First-principles data

Compound & Space group & Case & Theory & Remark & Result \\
\hline
ZrFeCo4 & F-43m & neutral Fe-on-Co antisite, 24-atom cell, from the pure elements & MACE-MPA-0 (machine-learned potential) & - & E$_{form}$ -0.06 eV \\
HfAuAl & No. 187 & neutral V$_{Al}$ defect, cell size N$_{atoms}$ = 36 & GGA-PBEsol & doubtful & density of electronic states g(E) within roughly 0.4 eV on either side of the Fermi level 0.555 states/eV per atom \\
Mn$_{2}$TiSe$_{4}$(010) & No. 8 & film thickness 8.7 Å & GGA-PBEsol & - & surface energy per unit area 0.70 J m-2 \\
Cu$_{7}$BiO$_{12}$ & No. 204 & neutral C$_{i}$ defect, cell size N$_{atoms}$ = 40 & r²SCAN & - & maximum host-atom displacement 1.097 Å \\
PtB(10$\bar{1}$0) & No. 164 & film thickness 15.9 Å & GGA-PBEsol & - & density of electronic states g(E) within roughly 0.2 eV on either side of the Fermi level 0.185 states/eV per atom \\
hexagonal perovskite Ba$_{5}$Nb$_{4}$O$_{15}$ & - & Ga$_{Nb}$ defect (3-fold site), sublattice concentration 1/4 & r²SCAN & - & net magnetic moment of the simulation cell (spin only) 2 μ_B; maximum local spin moment 0.616 μ_B \\
SrAl$_{4}$O$_{7}$ & No. 15 & As$_{O}$ defect (site 1 of 4), sublattice concentration 1/28 & HSE & - & calculated energy gap between occupied and unoccupied states 1.800 eV; net magnetic moment of the simulation cell (spin only) 1 μ_B; maximum local spin moment 0.349 μ_B \\
Cs$_{2}$Li$_{2}$ThSe$_{4}$ & No. 12 & neutral V$_{Li}$ defect, pure-element reservoirs, 27-atom supercell & MACE-MPA-0 (machine-learned potential) & - & E$_{form}$ 1.95 eV \\
Zr$_{3}$AuC & No. 63 & - & r²SCAN & - & calculated band-gap energy 0.00 eV \\
CoNi$_{5}$Ge$_{2}$ & No. 55 & Si$_{Ge}$ defect, sublattice concentration 1/8 & HSE & - & density of electronic states g(E) within roughly 0.4 eV on either side of the Fermi level 0.253 states/eV per atom; spin polarization near the Fermi level 33.52 %; net magnetic moment of the simulation cell (spin only) 11.91 μ_B; maximum local spin moment 1.568 μ_B \\
Zr$_{2}$Co$_{2}$Li & No. 71 & - & r²SCAN & - & length of lattice vector a 4.082 Å; lattice parameter b 5.267 Å; c lattice constant 7.250 Å; theoretical density 6.546 g/cm3; mean distance to the closest neighbouring atom 2.437 Å; average distance from Li to its 4 nearest neighbors 2.537 Å \\
NbTi$_{5}$C$_{6}$ & No. 10 & neutral V$_{C}$ defect (site 2 of 4), pure-element reservoirs, 24-atom supercell & MACE-MPA-0 (machine-learned potential) & - & E$_{form}$ 0.70 eV \\
YSc$_{2}$Hf$_{3}$C$_{6}$ & No. 12 & - & GGA-PBEsol & - & formation enthalpy -0.59 eV atom⁻¹ \\
Ge$_{5}$Si$_{2}$C & No. 35 & neutral Ge$_{i}$ defect, cell size N$_{atoms}$ = 32 & r²SCAN & - & maximum host-atom displacement 0.260 Å \\
Pt$_{4}$AuCu & No. 123 & - & r²SCAN & - & density of electronic states g(E) within roughly 0.2 eV on either side of the Fermi level 1.170 states/eV per atom \\
In7GaSb8 & Pmm2 & neutral Sb vacancy (site 2 of 6), 32-atom cell, from the pure elements & GGA-PBEsol & doubtful & E$_{form}$ 2.08 eV \\